[DFT-PBE] ordered Ta0.5Nb0.5O2 (No. 65) (remark: doubtful: it includes the strain energy of another functional's geometry): E_form = -2.55 eV/atom
[DFT-PBE] VTaNbC3 (P3m1) (remark: doubtful: it includes the strain energy of another functional's geometry): E_form = -0.54 eV/atom
[DFT-PBE] SrPtSb (No. 187): E_form = -0.95 eV/atom
[r²SCAN+rVV10] Sr2HfPbO6 (No. 225): E_form = -2.79 eV/atom
[DFT-PBE] 4H-ZnS (P63mc): E_form = -0.81 eV/atom; vs experimental value: ZnS (sphalerite, F-43m): formation enthalpy = -206 kJ/mol (298 K)
[DFT-PBE] LiSrP (No. 189): E_form = -0.98 eV/atom
[DFT-PBE] Rb2S (No. 62): E_form = -1.01 eV/atom; vs experimental value: Rb2S (Fm-3m): formation enthalpy = -83.2 kcal/mol, or -1.2 eV/atom (298 K)
[PET-OMAD-S (machine-learned potential)] CaBe2Sb2 (No. 164): E_form = -0.31 eV/atom
[DFT-PBE] ordered In0.5Ga0.5P (No. 26): E_form = -0.30 eV/atom
[WC] ScAlO3 (No. 148) (remark: doubtful: it includes the strain energy of another functional's geometry): E_form = -3.40 eV/atom
[DFT-PBE] Pr3GaC (No. 221): E_form = -0.36 eV/atom
[DFT-PBEsol] MgGe2O5 (No. 2): E_form = -2.05 eV/atom
[DFT-PBE] calcite-type ScBO3 (R-3c): E_form = -3.02 eV/atom
[PET-OMAD-S (machine-learned potential)] ScTaCd2As2 (No. 22): E_form = -0.14 eV/atom
[PET-OMAD-S+D3(BJ) (machine-learned potential)] Hg3S2Se (No. 5): E_form = -0.23 eV/atom
[PET-MAD-S 1.6 (machine-learned potential)] LiScS2 (P-6m2): E_form = -1.87 eV/atom
[DFT (LDA)] HfZrCN (No. 160): E_form = -1.64 eV/atom
[TPSS] CrFeB4 (P-6m2) (remark: doubtful: it includes the strain energy of another functional's geometry): E_form = -0.24 eV/atom
[PBE+U] ZrMn9O15 (No. 8): E_form = -2.04 eV/atom
[PET-OMat-S (machine-learned potential)] half-Heusler MgPtSb: E_form = -0.70 eV/atom
[PET-OMat-S (machine-learned potential)] ZrWMnOs (I-4m2): E_form = -0.09 eV/atom
[DFT-r2SCAN] AuInCr4Te8 (F-43m) (remark: doubtful: it includes the strain energy of another functional's geometry): E_form = -0.41 eV/atom
[DFT-PBE] Ti3CoAl2C (No. 227): E_form = -0.64 eV/atom
[DFT-r2SCAN] CaSrHf2O6 (No. 25) (remark: doubtful: it includes the strain energy of another functional's geometry): E_form = -3.56 eV/atom